DFT results

crystal & symmetry & system & functional & highest instantaneous on-site magnetic moment of the d electrons [Bohr magnetons] \\
\hline
FeSeO & P21/c & at 5 GPa & PBEsol+DMFT & 1.336 \\